Simulation summary

Task: estimate the r2SCAN+rVV10 result for BiMgO(BO3) (Pnma).
Answer: formation energy with respect to competing phases 19 meV per atom

Q: What does r2SCAN+rVV10 give for hexagonal RbTh₂PdAs₃ (rubidium thorium palladium arsenide) (#187)?
A: The formation energy with respect to competing phases is 1 meV per atom.

Task: estimate the r²SCAN result for orthorhombic CsNbMoO₆ (cesium niobium molybdenum oxide) (#46).
Answer: formation energy with respect to competing phases -26 meV per atom and cohesive energy 5.82 eV/atom

Q: What does r2SCAN+rVV10 give for rhombohedral Rb₃(PF₆)₂I (#167)?
A: The formation energy with respect to competing phases is 14 meV per atom.

Task: estimate the r²SCAN result for tetragonal Y-Pd-Au compound YPd₂Au (#123).
Answer: formation energy with respect to competing phases 10 meV per atom and DOS(EF) 0.18 per eV per atom

Q: What does r2SCAN+rVV10 give for orthorhombic KSbP₂S₆ (#19)?
A: The formation energy with respect to competing phases is 12 meV per atom.

Q: What does vdW-DF3-opt2 give for triclinic AgIBr (#2)?
A: The formation energy with respect to competing phases is 35 meV per atom and the DOS(EF) is 0.59 per eV per atom.

Q: What does r2SCAN+rVV10 give for ZnSe6 (C2)?
A: The formation energy with respect to competing phases is 81 meV per atom.

Task: estimate the r²SCAN result for orthorhombic SrTm₂UO₇ (strontium thulium uranium oxide) (#63).
Answer: formation energy with respect to competing phases 76 meV per atom

Task: estimate the r²SCAN result for SrCa2PN (Cc).
Answer: formation energy with respect to competing phases 13 meV per atom

Task: estimate the r2SCAN+rVV10 result for triclinic MgSnF₄ (magnesium tin fluoride) (#2).
Answer: formation energy with respect to competing phases 20 meV per atom

Task: estimate the HSE result for hexagonal actinium mononitride (#186).
Answer: formation energy with respect to competing phases -191 meV per atom

Q: What does r2SCAN+rVV10 give for orthorhombic KCa₂YO₄ (potassium calcium yttrium oxide) (#65)?
A: The formation energy with respect to competing phases is 46 meV per atom.

Q: What does r²SCAN give for rhombohedral Na₃(SeO₃)F (#160)?
A: The formation energy with respect to competing phases is -9 meV per atom.

Q: What does r²SCAN give for rhombohedral Ag₃S₈ (silver sulfide) (#148)?
A: The formation energy with respect to competing phases is 93 meV per atom and the DOS(EF) is 0.68 per eV per atom.

Q: What does r²SCAN give for rhombohedral SrGaSbO (#160)?
A: The formation energy with respect to competing phases is -52 meV per atom.

Q: What does r²SCAN give for Tl3V5O14 (P31m)?
A: The formation energy with respect to competing phases is 32 meV per atom.

Task: estimate the r2SCAN+rVV10 result for tetragonal Pd₂TiTe₂ (palladium titanium telluride) (#122).
Answer: formation energy with respect to competing phases 28 meV per atom

Task: estimate the r²SCAN result for orthorhombic Tc-Ru-Rh compound Tc₆RuRh (#38).
Answer: formation energy with respect to competing phases 28 meV per atom and DOS(EF) 0.91 per eV per atom

Q: What does r²SCAN give for tetragonal Pt₂BeSi₃ (platinum beryllium silicide) (#115)?
A: The formation energy with respect to competing phases is 24 meV per atom and the DOS(EF) is 0.29 per eV per atom.

Q: What does r²SCAN give for monoclinic La₄BiO₄(SO₄)(OH)S₂ (#6)?
A: The formation energy with respect to competing phases is 34 meV per atom.

Q: What does r²SCAN give for triclinic Li₂SeO₄·H₂O (#1)?
A: The formation energy with respect to competing phases is 15 meV per atom.

Task: estimate the r²SCAN result for tetragonal Ti₂MnB₂ (titanium manganese boride) (#127).
Answer: formation energy with respect to competing phases -3 meV per atom and DOS(EF) 0.26 per eV per atom

Task: estimate the r2SCAN+rVV10 result for tetragonal rubidium hexaiodoplatinate(IV) (#87).
Answer: formation energy with respect to competing phases -59 meV per atom